Compound	System	Method	Remark	Binding energy (positive if bound) relative to interstitial H 4.8 Å into the Al0.25Ga0.75N (Fermi level at the VBM of Al0.25Ga0.75N) [eV]	Binding energy (positive if bound) relative to interstitial H 4.8 Å into the Al0.25Ga0.75N (Fermi level at mid-gap of Al0.25Ga0.75N) [eV]	Binding energy (positive if bound) relative to interstitial H 4.8 Å into the Al0.25Ga0.75N (Fermi level at the CBM of Al0.25Ga0.75N) [eV]
N dangling bond (backed by three Ga) with added H near the interface of SiO2 on the polar faces of Al0.25Ga0.75N	1.1 Å into the Al0.25Ga0.75N from interface 2, the N face, (000-1), of Al0.25Ga0.75N against SiO2	r2SCAN	one site in one model; a lower structure may be missing; not checked against measurements	1.76	3.21	2.15